{"compound": "wurtzite Al0.75Sc0.25N with Zn on 8.33% of the cation sites and Ti on 8.33% of the cation sites", "system": "stress-free, one quasi-random Al28Sc12Ti4Zn4N48 cell", "method": "DFT (PBEsol)", "longitudinal sound speed along c at open circuit [km/s]": 8.17}
{"compound": "wurtzite GaN doped with Zn on 12.5% of cation sites and charge-compensated by vacancies on 4.17% of the N sites", "system": "cell and ions relaxed to zero stress, single Ga42Zn6N46 SQS cell", "method": "DFT (LDA)", "remark": "not checked against measurements", "longitudinal sound speed along c at open circuit [km/s]": 7.67}
{"compound": "(Zn, Si)-codoped w-AlN with Zn on 8.33% and Si on 8.33% of cation sites", "system": "(0001)-oriented film at -1% biaxial strain, single Al40Zn4Si4N48 special quasirandom structure", "method": "DFT (r2SCAN)", "remark": "not checked against measurements", "longitudinal sound speed along c at open circuit [km/s]": 10.87}
{"compound": "wurtzite ZnO with 25% Cd on the cation sublattice", "system": "cell and ions relaxed to zero stress, single Zn36Cd12O48 SQS cell", "method": "DFT (r2SCAN)", "remark": "not checked against measurements", "longitudinal sound speed along c at open circuit [km/s]": 5.81}
{"compound": "(Mg, Ta)-codoped w-AlN with Mg on 25% and Ta on 12.5% of cation sites", "system": "(0001)-oriented film at 0% biaxial strain, single Al30Mg12Ta6N48 special quasirandom structure", "method": "DFT (PBEsol)", "remark": "not checked against measurements", "longitudinal sound speed along c at open circuit [km/s]": 7.63}
{"compound": "wurtzite Al0.67Sc0.33N doped with Zn on 18.8% of cation sites and charge-compensated by vacancies on 6.25% of the N sites", "system": "cell and ions relaxed to zero stress, single Al23Sc16Zn9N45 SQS cell", "method": "DFT (LDA)", "longitudinal sound speed along c at open circuit [km/s]": 7.19}
{"compound": "(Mg, Ti)-codoped w-AlN with Mg on 4.17% and Ti on 4.17% of cation sites", "system": "cell and ions relaxed to zero stress, single Al44Mg2Ti2N48 SQS cell", "method": "hybrid DFT (HSE06)", "longitudinal sound speed along c at open circuit [km/s]": 10.71}
{"compound": "wurtzite Al0.67Sc0.33N with 8.33% La on the cation sublattice", "system": "(0001)-oriented film at +3% biaxial strain, single Al28Sc16La4N48 special quasirandom structure", "method": "DFT (LDA)", "remark": "not checked against measurements", "longitudinal sound speed along c at open circuit [km/s]": 7.67}